First-principles data

Within DFT-HSE06, a Hg substitutional on Zn in SrPt2ZnIn in I-4m2 (1 of 5 replaced) is found to have a substitution energy of 0.48 eV. Within DFT-r2SCAN, V3Cr5 in Im-3m is found to have a density of states within about 0.4 eV of the Fermi level of 0.766 states/eV per atom. A neutral missing Zn atom (site 3 of 3) in Cu6Zn6In in C2/m (26-atom host supercell) was studied in r2SCAN+SOC, where its density of states within about 0.4 eV of the Fermi level equals 0.262 states/eV per atom. Within r2SCAN+D3(BJ), SnGe3S4Se2Te2 in Cm is found to have a formation energy of -0.19 eV per atom. K2TiNbO6 in P4mm was studied in vdW-DF-cx, where its density of states within about 0.4 eV of the Fermi level equals 0.462 states/eV per atom and its largest spin moment on one atom equals 0.001 μB. Within DFT (LDA), an Al substitutional on In in chalcopyrite copper indium telluride (1 of 8 replaced) (remark: doubtful: it includes the strain energy of another functional's geometry) is found to have a substitution energy of -0.36 eV. A neutral S vacancy (site 1 of 4) in Zr2NbMoS8 in Imm2 (24-atom cell) was studied in DFT (LDA), where its density of states within about 0.4 eV of the Fermi level equals 0.449 states/eV per atom. Neutral Bi on the Te site in La4BiAs2Te in P2/m (32-atom host supercell) was studied in BEEF-vdW, where its density of states within about 0.4 eV of the Fermi level equals 0.353 states/eV per atom. A neutral missing Ba atom in Ba3Pd4Au4 in I-42m (33-atom host supercell) was studied in DFT-PBEsol, where its density of states within about 0.4 eV of the Fermi level equals 0.512 states/eV per atom. Within DFT-r2SCAN, a neutral Sr interstitial in SrSnS3 in Cmcm (30-atom simulation cell, with respect to the elemental phases) is found to have a formation energy of 0.15 eV. Within DFT-PBEsol, neutral Te on the Ir site in La4IrPdTe2 in P2/m (32-atom host supercell) is found to have a density of states within about 0.4 eV of the Fermi level of 0.658 states/eV per atom. Within DFT-HSE06, RhPdBi4 in P4/mmm is found to have a density of states within about 0.4 eV of the Fermi level of 0.443 states/eV per atom, a shear modulus (Hill average) of 26.02 GPa, a Young's modulus (Hill average) of 71.08 GPa, an elastic constant C11 of 123.2 GPa, an elastic constant C12 of 81.74 GPa and an elastic constant C13 of 62.70 GPa.